First-principles data

At the HSE06 on r²SCAN geometries level, a Ga atom (bonded to 4 O at 1.79 to 1.97 Å) in amorphous InGaZnO4 (cooled at 270 K/ps) (defect-free, quenched sample 7) (remark: such values missed their lab check; a learned potential made the glass; the sign means little, as η is near 1) shows a C_Q(⁷¹Ga) of -31.0 MHz.